Computed values

1. BaCeO₃ (Pnma): r2SCAN mean surface energy of the equilibrium shape 0.87 J/m², share of the equilibrium shape on its main form of face 43 %, flatness of the equilibrium shape 1.02, elongation of the equilibrium shape 1.01, sphericity of the equilibrium shape 0.93, formation energy of a 5 nm particle -3.308 eV per atom
2. GaAl₂Se₃ (P6₃/mcm), neutral V_Se: r2SCAN+D4 change of the net moment by a vacancy 0.00 μB
3. YScO₃ (Ibca): HSE06 energy of formation -3.7 eV/atom
4. Zn₁₅GeSe₁₆ (I4̄3m): HSE06 net moment 0.0 μB/atom
5. KPtIn₃ (P4/nmm): r2SCAN+rVV10 volume 33 Å³/atom
6. BiAsO₄ (P2₁/c): PBEsol energy of formation -1.4 eV/atom; vs measured: BiAsO4 (phase not stated): formation enthalpy = -795.21 kJ/mol (298.15 K)
7. Mo₂NiRu (I4/mmm): r2SCAN volume 14 Å³/atom
8. Hf₃TiGe₇TcF₃₂ (Cm): HSE06 calculated band gap 3.1 eV
9. CaHg₂O₂ (C2/c): r2SCAN volume 19 Å³/atom
10. NaTi₃Ru₃AlTe (I4̄m2): PBEsol net moment 0.0 μB/atom
11. NiPdIn₂ (Fm3̄m): r2SCAN density 10.01 g/cm³, energy above competing phases 93 meV/atom, cohesive energy 3.70 eV/atom, states at Fermi level 0.37 per eV per atom
12. IrTaO₅ (Cc): r2SCAN net moment 0.0 μB/atom